Calculated properties

unfunctionalized NiAl(110), ordered monolayer of the carboxylic acid C7HF5O2 (R-COOH → RCOO* + ½ H2, R = pentafluorophenyl), grafting density 3.46 molecules/nm², 2 per simulation cell
functional: r2SCAN+rVV10 on rev-vdW-DF2 geometries
remark: this kind of calculation missed its lab check; such changes were mostly too negative
change in work function on coating: -0.50 eV

bare Rh(111), ordered monolayer of the phosphonic acid C11H25O4P (R-PO(OH)2 → RPO3H* + ½ H2, R = 11-hydroxyundecyl), 3.22 molecules per nm², 1 per cell
functional: optB88-vdW on rev-vdW-DF2 geometries
remark: this kind of calculation missed its lab check; such changes were mostly too negative; noisy by about 0.05 eV
change in work function on coating: -0.94 eV

bare RuO2(110), ordered monolayer of the phosphonic acid C4H11O3P (R-PO(OH)2 → RPO3H* + H*, R = butyl, H* on a surface anion), 3.4 molecules per nm², 2 per cell
functional: r2SCAN+rVV10 on rev-vdW-DF2 geometries
remark: this kind of calculation missed its lab check; r2SCAN+rVV10's magnetism here may be an artefact; such changes were mostly too negative; a proton has passed between the heads, so the equation gives their average form; without spin, though the layer may be magnetic
change in work function on coating: -0.48 eV

pristine Ni(111), ordered monolayer of the carboxylic acid C11H5F17O2 (R-COOH → RCOO* + ½ H2, R = 1H,1H,2H,2H-perfluorodecyl), grafting density 3.21 molecules/nm², 1 per simulation cell
functional: optB88-vdW on rev-vdW-DF2 geometries
remark: this kind of calculation missed its lab check; such changes were mostly too negative; noisy by about 0.05 eV
change in work function on coating: 0.60 eV

pristine (110) surface of rutile SnO2, ordered monolayer of the carboxylic acid C12H22O2 (R-COOH → RCOO* + H*, R = undec-10-enyl, H* on a surface anion), grafting density 3.11 molecules/nm², 2 per simulation cell
functional: rev-vdW-DF2
remark: this kind of calculation missed its lab check; sensitive to the slab's thickness; such changes were mostly too negative
change in work function on coating (the step in the vacuum level, with no band bending): -1.67 eV

pristine (010) surface of β-Ga2O3, ordered monolayer of the sulfonic acid C12H26O3S (R-SO3H → RSO3* + H*, R = dodecyl, H* on a surface anion), grafting density 2.91 molecules/nm², 2 per simulation cell
functional: optB88-vdW on rev-vdW-DF2 geometries
remark: this kind of calculation missed its lab check; such changes were mostly too negative
change in work function on coating (the step in the vacuum level, with no band bending): -0.47 eV

pristine (110) surface of rutile GeO2, ordered monolayer of the thiol C10H5F17S (R-SH → RS* + H*, R = 1H,1H,2H,2H-perfluorodecyl, H* on a surface anion), grafting density 2.24 molecules/nm², 2 per simulation cell
functional: r2SCAN+rVV10 on rev-vdW-DF2 geometries
remark: this kind of calculation missed its lab check; sensitive to the slab's thickness; such changes were mostly too negative
change in work function on coating (the step in the vacuum level, with no band bending): -0.80 eV

pristine (110) surface of rutile TiO2, ordered monolayer of the phosphonic acid C11H25O3P (R-PO(OH)2 → RPO3H* + H*, R = undecyl, H* on a surface anion), grafting density 5.23 molecules/nm², 2 per simulation cell
functional: r2SCAN+rVV10 on rev-vdW-DF2 geometries
remark: this kind of calculation missed its lab check; sensitive to the slab's thickness; such changes were mostly too negative; not every molecule is bonded to the surface; protons moved, so the layer isn't quite the equation's product
change in work function on coating (the step in the vacuum level, with no band bending): -1.55 eV